DFT results

| formula | symmetry | system | functional | remark | result |
|---|---|---|---|---|---|
| fluorinated m-ZrO₂(1̄11) with 18.0 F/nm² | - | ligand transfer F* + Hacac → acac* + HF, which hands acac to a top Zr atom (originally bonded to 5 F and 3 O), 1.33 nm² surface cell | transition-state theory on ωB97M-V//r2SCAN+rVV10 | r2SCAN+rVV10 missed its lab check on barriers; the barrier may be largely the molecule's release from another site; the products lie above the transition state; the starting site has a lower form; the surface is metastable, as it has a lower form | log10(rate/s⁻¹) per free site, from the gas at 1 Torr and 250 °C 1.9; log10(rate/s⁻¹) per free site, from the gas at 1 Torr and 350 °C 1.5; log10 k_ads→TS (s⁻¹) at 150 °C, adsorbed state as reactant 1.0; log10 k_ads→TS (s⁻¹) at 250 °C, adsorbed state as reactant 3.1; log10 k_ads→TS (s⁻¹) at 350 °C, adsorbed state as reactant 4.6 |
| amorphous InGaZnO4 | - | O atom (bonded to 1 Ga and 2 Zn; to 1 In, 1 Ga and 2 Zn without the defect; 3.81 Å from the defect) at interstitial H (charge -1; as a hydroxyl; nearest metals Ga at 2.3 Å, In at 2.8 Å, In at 2.9 Å, In at 3.2 Å and In at 3.3 Å) | r2SCAN | not checked against measurements; a learned potential made the glass; it may ionize in a larger cell; metals trap two of the electrons, and in HSE06 such forms are almost never as stable as charge +1; without the cell's charged background, about 0.2 eV higher per unit of positive charge; with the core hole its sign may differ | O 1s XPS binding energy shift (initial-state approximation) referenced to the mean of all O sites in the defect-free film -0.12 eV; O 1s binding energy shift in the initial-state approximation, relative to the same atom without the defect -1.25 eV |
| alpha-quartz silicon dioxide | - | Hf_Si–Oᵢ center, charge -1, spin 1/2, about C1 symmetry, nucleus: O with 2 Si at 1.59 to 1.61 Å, 2.61 Å from the atom with the most spin | HSE06 | - | smallest-magnitude principal value of the ¹⁷O hyperfine tensor -8.81 MHz; principal component of A(¹⁷O) with the second-largest magnitude -8.86 MHz; ¹⁷O A-tensor eigenvalue of largest magnitude -17.3 MHz; core spin-polarisation contribution to A_iso(¹⁷O) 1.88 MHz |
| cobalt disilicide | Fm3̄m, no. 225 | Ru_Co, element-rich limits at μi = μi(pure element) or where a vacancy formation energy reaches zero, other compounds neglected | optB86b-vdW on r2SCAN geometries | not checked against measurements | solution energy of Ru under Co-rich conditions, relative to bulk Ru 0.93 eV; solution energy of Ru under Si-rich conditions, relative to bulk Ru -0.41 eV |